Simulation summary

Task: estimate the sX-LDA result for trigonal ordered PtS1.6Se0.4 (No. 164).
Answer: theoretical band gap 0.57 eV

Task: estimate the r²SCAN result for trigonal Pt2SrBaO6 (No. 156).
Answer: theoretical band gap 2.18 eV